Calculated properties

* amorphous InGaZnO4, O atom (neighbours Ga at 1.84 Å (which has 4 O), Zn at 1.87 Å (4 O), Zn at 1.94 Å (5 O); 2.57 Å from the defect) at interstitial H (charge 0; as H on metal; nearest metals Zn at 2.0 Å, Ga at 2.5 Å, Zn at 2.6 Å, Ga at 2.8 Å and Ga at 3.2 Å): HSE06 on r²SCAN geometries (remark: a learned potential made the glass; the structure isn't a minimum in HSE06; this form is never the stable one in HSE06) isotropic ¹⁷O hyperfine constant a_iso -14.7 MHz, principal value of A(¹⁷O) with the smallest magnitude -6.0 MHz, principal ¹⁷O hyperfine coupling constant of intermediate magnitude -6.2 MHz, ¹⁷O hyperfine coupling Azz (largest-magnitude principal value) -32.0 MHz